[hybrid DFT (HSE06)] MnNi5Sn2N2 (I4/mmm) (remark: doubtful: the cell and its end members may not have kept one structure): mixing enthalpy with respect to Pm-3m Mn3SnN and Pm-3m Ni3SnN = -11.57 meV/atom
[SevenNet-l3i5 (machine-learned potential)] Mn5NiSn2N2 (I4/mmm) (remark: doubtful: the cell and its end members may not have kept one structure): mixing enthalpy with respect to Pm-3m Mn3SnN and Pm-3m Ni3SnN = -34.20 meV/atom